rhombohedral In2Ga5As5Sb2 in #160 by SevenNet-0 (machine-learned potential) => shear modulus (Hill average) 19.60 GPa, Young's modulus (Hill average) 51.62 GPa, elastic constant C11 76.08 GPa, elastic constant C12 35.15 GPa, elastic constant C13 30.77 GPa, elastic constant C33 76.93 GPa
triclinic CuZn2P2O8 in #2, -1.2% equibiaxial strain in (100) by HSE06 => net magnetic moment 0.08 μB/atom
HgMgSeTe in P-4m2 by PET-OMat-S (machine-learned potential) => shear modulus (Hill average) 14.31 GPa, Young's modulus (Hill average) 38.20 GPa, elastic constant C11 64.34 GPa, elastic constant C12 22.18 GPa, elastic constant C13 31.99 GPa, elastic constant C33 46.88 GPa
tetragonal LaCrCl2F4 in #139, opposite spins on successive (001) layers by r2SCAN+rVV10 => calculated band gap 2.65 eV
hexagonal Nb6FeBi2 in #189, -1.5% equibiaxial strain in (11-20) by LDA => calculated band gap 0.00 eV
orthorhombic InGaAs2 in #25 by PBEsol+D3 => formation energy -0.01 eV/atom
tetragonal Y5Cu4Al in #123 by r²SCAN => formation energy -0.28 eV/atom
tetragonal TiNi2Ga in #123, -0.8% equibiaxial strain in (001) by MS1 => density of states within about 0.2 eV of the Fermi level 0.699 states/eV per atom, mean Fermi velocity 3.448 10⁵ m/s, energy relative to the unstrained cell 0.807 meV/atom, mean in-plane stress, positive in tension -1.234 GPa
tetragonal MnIr2Zn in #123 by MACE-MPA-0 (machine-learned potential) (remark: not the ground state) => lowest optical phonon at the zone centre (negative if imaginary) 82.55 cm⁻¹
orthorhombic CrSiO3 in #51 by SOGGA (remark: not the ground state; doubtful) => hole mass (harmonic mean over directions) 2.495 m_e
C32H22Br2O2 in P-1 by HSE06+D3(BJ) => mean electron effective mass 2.54 m_e
orthorhombic Zn2CdTe3 in #36 by MACE-MPA-0+D3(BJ) (machine-learned potential) => bulk modulus 49 GPa
tetragonal SrAlBi2 in #123 by PET-OMAD-S (machine-learned potential) => elastic constant C44 23.67 GPa, Poisson's ratio (Hill average) 0.306, longitudinal speed of sound in a polycrystal 2.992 km/s, transverse speed of sound in a polycrystal 1.581 km/s, elastic Debye temperature 172.8 K
rhombohedral Ta5Cr2 in #166, +0.75% equibiaxial strain in (0001) by PBEsol => density of states within about 0.2 eV of the Fermi level 1.075 states/eV per atom, energy relative to the unstrained cell 1.646 meV/atom, mean in-plane stress, positive in tension 2.412 GPa
rhombohedral HgPtF6 in #148 by PBEsol (remark: doubtful) => hole mass (harmonic mean over directions) 3.086 m_e
Nb, +1.6% equibiaxial strain in (110) by PBEsol (remark: doubtful: two programs disagree under PBEsol) => refractive index at 589 nm 2.926; vs experiment: unstrained Nb (Im-3m): refractive index = 3.03 (at 632.8 nm)